formula  space group  lab value  functional  formation energy per atom [eV/atom]
tetragonal LiZn2InS4  #121  -  HSE06  -1.02
β-BiI  -  formation enthalpy -13.33 kcal/mol (298 K)  r2SCAN+rVV10  -0.33
orthorhombic Li3BiH  #71  -  optB86b-vdW  -0.40
cubic NbMnRh6  #225  -  PBE  -0.30
tetragonal ZrTi2Os3  #123  -  r2SCAN  -0.70
ZnIn2Se4  P63mc  -  HSE06+D3  -0.64
NaTi2N3  Cmc21  -  r2SCAN+rVV10  -1.45
V3Re6Be2Al  Immm  -  r2SCAN  -0.13
RbAu2  Fd-3m  -  r2SCAN  -0.23
RbCd2  Imma  -  LDA  -0.02
SrAg2As2  I4/mmm  -  r2SCAN+rVV10  -0.53
Pb3SnPo4  Pm-3m  -  r2SCAN  -0.30
cubic CoRh2Zn  #225  -  r2SCAN  -0.21
chalcopyrite ZnGeAs2  -  formation enthalpy -73.2 kJ/mol  HSE06  -0.23
cubic Li3Rh  #225  -  r2SCAN  -0.01
rhombohedral CdSnAs2  #166  CdSnAs2 (I-42d): formation enthalpy -60.7 kJ/mol  r2SCAN+rVV10  -0.05
triclinic Yb2PdAg2Zn4  #1  -  r2SCAN  -0.40
AlBS3  P-31m  -  r2SCAN+D4  -0.79
monoclinic RbI2Br  #8  -  r2SCAN+rVV10  -0.96
orthorhombic BaMgSe2  #36  -  r2SCAN+rVV10  -1.81
stannite-type Cu2HgGeTe4  -  -  HSE06  -0.23
tetragonal NaCdP  #129  -  r2SCAN  -0.42
LiSb  P4/mmm  -  r2SCAN  -0.45
tetragonal RbAg5Se3  #125  -  r2SCAN+rVV10  -0.38
tetragonal ordered PbHf0.5Ti0.5O3  #99  -  r2SCAN  -2.65
trigonal BaTlPbH  #156  -  r2SCAN+rVV10  -0.43
monoclinic Na2Cr2O7  #12  Na2Cr2O7 (P-1): formation enthalpy -1.849 eV/atom  r2SCAN  -1.96
NaGaO2  R-3m  -  r2SCAN  -2.04
tetragonal BaMgS4  #125  -  r2SCAN  -1.23
alpha-AgSbS2  #15  AgSbS2 (phase not stated): formation enthalpy -103 kJ/mol (298 K, EMF)  HSE06  -0.25
RbICl4  C2/c  -  r2SCAN+rVV10  -1.07
LiSmP4O12  C2/c  -  r2SCAN  -2.67